First-principles data

LiCuGa2S4 [I-4] by HSE06 hybrid DFT -> mass density 3.619 g cm⁻³, average nearest-neighbor distance ⟨d_NN⟩ 2.308 Å, length of lattice vector a 5.444 Å, c 10.47 Å, mean S–neighbor distance (4 nearest neighbors) 2.329 Å
BaAuAgSnGe [C2] by GGA-PBEsol -> mass density 8.785 g cm⁻³, average nearest-neighbor distance ⟨d_NN⟩ 2.838 Å, mean Ge–neighbor distance (5 nearest neighbors) 2.665 Å, mean Sn–neighbor distance (5 nearest neighbors) 2.771 Å
Be4 Mg2 S5 Se1 [P1, triclinic] by r2SCAN meta-GGA -> mass density 2.581 g cm⁻³, average nearest-neighbor distance ⟨d_NN⟩ 2.171 Å, length of lattice vector a 6.279 Å, unit-cell edge length b 6.299 Å, c 6.377 Å, mean Se–neighbor distance (2 nearest neighbors) 2.241 Å
antiperovskite Sr3NSb, -2% equibiaxial strain in (001) by r2SCAN meta-GGA -> mass density 4.878 g cm⁻³, average nearest-neighbor distance ⟨d_NN⟩ 2.771 Å, minimum distance from Sb to its nearest neighbors 3.600 Å, longest center-to-vertex distance in the Sb coordination polyhedron 3.651 Å, strain along the (001) plane normal 0.795 %